Computed values

LAK on r²SCAN geometries gives Si₃Ge:O (P-4m2, [O] = 7.5×10²⁰ cm⁻³, 6.25% of Ge sites) (ordered alloy, periodic array of neutral dopants, at the undoped r2SCAN lattice, site symmetry mm2, no spin-orbit coupling) (remark: not checked against measurements; other states lie between the host-like edges) a calculated change in the band gap on doping (between the host-like band edges) of 0.371 eV.
ωB97M-V/SMD//B3LYP-D4 with no outer waters predicts that [Ni(HO₂)(H₂O₂)(O₂)(H₂O)₃](aq) (octahedral, quartet, ligand bound by 2 O and 1 OH, protonated at O ×2 and coordinated O; ligand, in any protonation state: peroxide) (remark: a ligand is largely a radical, so the oxidation state is only formal) has a HOMO energy of -8.690 eV, a LUMO energy (may be a diffuse state) of 0.200 eV, a continuum solvation energy of -192.6 kJ/mol and a dipole moment of 16.47 D.
RPBE//rev-vdW-DF2 gives the reaction Al(CH3CH(CH2)CH3)(dmap)* → Al(CH3CH(CH2)CH3)* + dmap* on Al/Cu-terminated θ-CuAl2(101) (dmap: 1-dimethylamino-2-propoxide) an activation barrier from the adsorbed reactant of 1.05 eV.
harmonic transition-state theory on optB88-vdW//rev-vdW-DF2 gives the reaction Rh(EtCp)(cod)* → Rh(cyclo[C(CHCH3)CHCHCHCH])(cod)* + H* on Rh(211) (cod: 1,5-cyclooctadiene) (remark: the same calculation in rev-vdW-DF2 missed its lab check on barriers; a bond is so stretched that an adsorbate may be little more than its pieces; an adsorbate's ring lies on the surface, and has nearly left its metal) a log10 of the backward rate constant in s⁻¹ (300 °C, per site at unit coverages) of -2.3.
RPBE predicts that Sc replacing Al at the coincidence interface between Al₃Sc(111) and Ru(0001) (interfacial area of 0.87 nm² per antisite, 3:13 surface-cell matching, rotated 16.1°, strains of 2.7% and 2.7% applied to Ru) (remark: the same calculation in r2SCAN missed its lab check; an idealized interface, with no sites tried inside the Ru; the conductor would break within itself first) has a Rice-Wang change in the work of separation per antisite atom (negative if embrittling) (antisite atom on the Ru fracture surface) of -0.34 eV.
r2SCAN gives Nᵢ migration in Ni₂Al₃ (P-3m1, #164) (remark: not checked against measurements; the lowest interstitial has a host atom off its site, which may take a high barrier to reach; in the undisturbed crystal it would dissolve less, bind to vacancies more strongly and perhaps move faster; one hop wasn't confirmed by a DFT saddle, so a barrier may be higher; reaching this path from the most stable site may cost more) a migration barrier for diffusion in three dimensions (without zero-point energy) of 2.05 eV and a migration barrier for diffusion in three dimensions (with zero-point energy) of 2.04 eV.
r2SCAN predicts that an O atom (bonded to 4 In; 3.74 Å from the defect) at interstitial H (charge -1; as a hydroxyl; nearest metals In at 2.5 Å, In at 2.6 Å, In at 2.7 Å, In at 2.8 Å and In at 2.9 Å) in amorphous In2O3 (remark: not checked against measurements; a learned potential made the glass; it may ionize in a larger cell; metals trap two of the electrons, and in HSE06 such forms are almost never as stable as charge +1; includes a lasting rearrangement of the glass; without the cell's charged background, about 0.2 eV higher per unit of positive charge; with the core hole its sign may differ) has an initial-state O 1s binding-energy shift (relative to its element's mean in the defect-free film) of 0.46 eV and an initial-state O 1s binding-energy shift (relative to the same atom without the defect) of 0.20 eV.
HISS predicts that an O vacancy with added F near the interface of amorphous Hf0.5Zr0.5O2 on amorphous SiO2 (1.2 Å into the amorphous Hf0.5Zr0.5O2 from interface 1) (remark: one site in one model; a nearby site is lower; a lower state of another sort isn't counted; a lower structure may be missing; not checked against measurements) has a binding energy (positive if bound) relative to a free F atom (Fermi level at the VBM of amorphous Hf0.5Zr0.5O2) of 2.38 eV and a binding energy (positive if bound) relative to a free F atom (Fermi level at mid-gap of amorphous Hf0.5Zr0.5O2) of 5.43 eV.
ωB97M-V//ωB97X-D3(BJ) predicts that Co(CH₂CHCH₂)(CO)₂ + N₂O → CoO(CH₂CHCH₂)(CO)₂ + N₂ (O transfer, gas phase) (remark: this method missed its lab check on transition metals' reaction enthalpies; a species has a lower, rearranged form) has a reaction enthalpy at 298 K of -72.5 kJ/mol, a Gibbs energy of reaction at 100 °C and 1 bar of -81.1 kJ/mol, a Gibbs energy of reaction at 200 °C and 1 bar of -83.4 kJ/mol, a Gibbs energy of reaction at 300 °C and 1 bar of -85.9 kJ/mol and a Gibbs energy of reaction at 400 °C and 1 bar of -88.5 kJ/mol.
r2SCAN gives an O atom (bonded to 2 Ga and 1 Zn at 1.81 to 1.97 Å) in a-GaZnO (Ga:Zn = 1:1) (sample 5, generated by quenching, no defect introduced) (remark: such values missed their lab check; a learned potential made the glass) a quadrupole coupling C_Q of ¹⁷O of 3.98 MHz and a field-gradient asymmetry η of 0.37.
r²SCAN+rVV10//rev-vdW-DF2 gives the reaction 4 W(s) + B2H6(g) → 2 W2B(s) + 3 H2(g) (remark: not checked against measurements) an electronic reaction energy of -1.57 eV, a reaction free energy with each gas at 1 bar (200 °C) of -2.99 eV, a reaction free energy with each gas at 1 bar (300 °C) of -3.21 eV and a reaction free energy with each gas at 1 bar (400 °C) of -3.43 eV.
optB86b-vdW on r²SCAN geometries predicts that Mo at the Ir position in iridium oxide (P4₂/mnm, #136) (remark: not checked against measurements) has a solution energy (against bulk Mo and bulk Ir) of -3.14 eV.